Simulation summary

Calculations on a P atom (in Cl2OP; bonded to O and 2 Cl, and to Cu of the surface) of reacted POCl3 (split into Cl2OP (on Cu) and Cl (on Cu)) on clean Cu(111) surface (coverage = 1.14/nm2) with PBEsol ΔSCF on r2SCAN+rVV10 geometries (remark: not checked against measurements; other products may be lower) yield a shift in phosphorus 2p3/2 binding energy, after addition of the substrate's work function before adsorption, from that of phosphorus bonded to O and 3 Cl in POCl3 vapour of -4.08 eV.